First-principles data

[RPA, on RPBE's structures] Ca2RhZn6 in P-3m1, (10-10) surface, sites: 1 (remark: relaxed again to a volume 8% larger than its try's): E_ads(H) from the RPA = -0.19 eV, adsorption energy of CO in the random phase approximation = -0.53 eV, adsorption energy difference (H minus CO) in the random phase approximation = 0.35 eV